DFT results

At the r²SCAN+rVV10 level, one H2O molecule in non-crystalline Zr₂Al₂O₇ (most stable location in one simulation box, center-to-nearest-atom distance in undisturbed glass: 1.09 Å, shortest contact: H···O 1.35 Å) (remark: not checked against measurements; a learned potential made the glass; bonds of the glass change; for the intact gas, which may also react with the glass) shows a solution energy (relative to the free gas, negative if bound) of -0.08 eV and a change in zero-point energy on dissolution of 0.10 eV. According to ωB97M-V/SMD//B3LYP-D4, B–O bond cleavage in B(OH)₂-OB(OH)₂ (a cluster model of B₂O₃) by HF in aqueous solution (3 additional explicit H₂O, etchant at 1 mol L⁻¹, associative reaction path) (remark: this method missed its lab check) has a relative electronic energy of the pre-reactive complex (separated reactants set to zero) of -30.5 kJ mol⁻¹, an electronic energy ΔE of transition state 1 (hydrogen transfer and B–F bond formation) referenced to the free reactants of -7.1 kJ mol⁻¹, a ΔE_elec of the first intermediate (adduct) vs. separated reactants of -43.4 kJ mol⁻¹, an electronic energy of TS2 (H transfer) relative to the separated reactants of -25.2 kJ mol⁻¹, an electronic energy of the second reaction intermediate (adduct) measured from the reactants at infinite separation of -31.0 kJ mol⁻¹ and a relative electronic energy of TS3 (B-O scission, separated reactants set to zero) of -27.3 kJ mol⁻¹. According to r²SCAN + transition-state theory with r²SCAN vibrations, interstitial Al in Pd2Al3 (space group P-3m1) (remark: this method missed its lab check on diffusion in compounds) has a log10 of the defect diffusivity in the basal plane in cm²/s at 300 °C of -10.8. According to a mean-field microkinetic model on rev-vdW-DF2 (worse than guessing on published processes), thermal ALD of Ru on Ru(0001) using Ru₃(CO)₁₂ and NH₃ (doses: 10 Pa for 2 s then 100 Pa for 10 s, with 5 s purges) (remark: this model missed its lab check; the model has no sink for the precursor's carbon, so any that stays limits growth; unlimited, CVD-like growth from an endless supply of gas, with solid C favoured) has a net number of Ru atoms deposited per unit area per cycle at 200 °C of 1200 atoms/nm², a net number of Ru atoms deposited per unit area per cycle at 300 °C of 160000 atoms/nm² and a net number of Ru atoms deposited per unit area per cycle at 400 °C of 140000 atoms/nm². At the DFT-r2SCAN level, interstitial-type H defect near the interface of an orthorhombic Hf₀.₅Zr₀.₅O₂(100) layer on non-crystalline SiO₂ (2.7 Å deep in the amorphous SiO₂ measured from interface #2, number of bonds: 1 to O for charge +1 e, 1 to Si and 1 to Zr for charge -1 e) (remark: one site in one model; its depth differs with its charge; the same calculation in HSE06 missed its lab check) shows an E(+1/-1) − E_v, orthorhombic Hf₀.₅Zr₀.₅O₂ of 3.61 eV. According to ωB97M-V//r²SCAN+rVV10, the reaction Hf* + 4 F* + 3 CH4(g) → HfF(CH3)3(g) + 3 HF(g) at the added Hf atom (originally bonded to 6 F) on HfF₄(100) plus one HfF₄ unit (periodic surface cell, 1.52 nm² in area) (remark: r2SCAN+rVV10 missed its lab check on which materials etch) has an overall reaction energy per removed atom of 9.19 eV. According to DFT-r2SCAN, a Zn atom (bonded to 4 O; 3.21 Å from the defect) at interstitial H (charge +1; as a hydroxyl; nearest metals Zn at 2.2 Å, Zn at 2.3 Å, Zn at 2.4 Å, In at 2.8 Å and In at 2.9 Å) in amorphous oxide with a metal composition of In:Ga:Zn = 5:1:6 (remark: such values missed their lab check; a learned potential made the glass; the sign means little, as η is near 1) has a C_Q (e²qQ/h) of ⁶⁷Zn of -22.5 MHz and an EFG asymmetry parameter η of 0.90. According to r²SCAN ΔSCF, an O atom (neighbours Ga at 1.90 Å (which has 5 O), In at 2.04 Å (5 O), In at 2.15 Å (6 O), Zn at 2.36 Å (4 O); 2.34 Å from the defect) at interstitial H (charge -1; as H on metal; nearest metals Zn at 1.6 Å, Zn at 1.7 Å, In at 2.9 Å, In at 3.1 Å and Zn at 3.3 Å) in amorphous In-Ga-Zn oxide (In:Ga:Zn = 2:1:3) (remark: not checked against measurements; a learned potential made the glass; usually not the lowest form at this charge; without the cell's charged background, about 0.2 eV higher per unit of positive charge) has a ΔE_B(O 1s) with respect to the pristine-film O average of -0.11 eV. According to binary-encounter-Bethe (BEB) theory on Hartree-Fock orbitals with an ωB97M-V threshold, gaseous Sn(allyl)2 (name: bis(allyl)tin) (remark: not checked against measurements) has an electron-impact ionization rate constant (Maxwellian EEDF, T_e = 2 eV) of 1.3e-15 m³/s, an electron-impact ionization rate constant (Maxwellian EEDF, T_e = 3 eV) of 7.4e-15 m³/s, an electron-impact ionization rate constant (Maxwellian EEDF, T_e = 5 eV) of 3.6e-14 m³/s and an electron-impact ionization rate constant (Maxwellian EEDF, T_e = 10 eV) of 1.6e-13 m³/s. According to rev-vdW-DF2, the reaction Me-amd* → CH3CNCH3* + CH3N* on Si-terminated MnP-type RhSi(011) (axes b < a < c) (Me-amd: N,N'-dimethylacetamidinate) (remark: this method missed its lab check) has an activation energy from the adsorbed reactant of 1.07 eV. According to DFT-r2SCAN, B on C's site next to interstitial F in 4H-SiC (space group P63mc) (4H polytype, charge 0, on the C site with 4 Si at 1.89 Å, atom: F with 1 B at 1.48 Å and 1 Si at 1.63 Å, part of the defect) has a ground-state Bader charge of F of -0.94 e. At the DFT-PBEsol level, the Σ99 (771)[1-10] symmetric tilt grain boundary in diamond-cubic Si (remark: from thin grains and few k-points, so it can be tenths of an eV off; a lower structure may exist; may depend on the cell's size) shows a highest occupied level relative to the bulk VBM of 0.00 eV and a lowest unoccupied level with respect to the bulk conduction band bottom of -0.09 eV.